{"compound": "ordered In0.25Ga0.75As0.5Sb0.5", "space_group": "Cmm2, #35", "system": "-1% biaxial strain in the (001) plane", "method": "DFT (PBE)", "remark": "without LO-TO splitting", "highest zone-center phonon frequency [cm⁻¹]": 222}